formula, system, theory, remark, result
reaction Ru(PhEt)(chd)* → Ru(cyclo[CH2CHCHCHCHCH])(PhEt)* + H* on Ru(0001) precovered with 7.5 O per nm², "1.59 nm² cell, PhEt: ethylbenzene, chd: 1,3-cyclohexadiene", harmonic transition-state theory on optB88-vdW//rev-vdW-DF2, "the same calculation in rev-vdW-DF2 missed its lab check on clean surfaces' barriers; may be too fast, as any rise to the separated fragments isn't counted", log10 of the rate constant of the forward reaction in s⁻¹ at 200 °C 11.5; log10 of the rate constant of the forward reaction in s⁻¹ at 300 °C 11.8; log10 of the rate constant of the forward reaction in s⁻¹ at 400 °C 12.1
reaction Mo(PhEt)2* → Mo(cyclo[C(CHCH3)CHCHCHCHCH])(PhEt)* + H* on Mo(110), PhEt: ethylbenzene, harmonic transition-state theory on r2SCAN+rVV10//rev-vdW-DF2, the same calculation in rev-vdW-DF2 missed its lab check on barriers, "log10 of the rate constant of the forward reaction in s⁻¹ at 200 °C 10.4; log10 of the rate constant of the forward reaction in s⁻¹ at 300 °C 10.9; log10 of the rate constant of the forward reaction in s⁻¹ at 400 °C 11.4; log10 of the reverse rate coefficient in s⁻¹ per surface site at 300 °C, for unit coverages of the reacting species -24.1; log10 of the probability of reaction per surface impingement from the gas at 300 °C 0.0"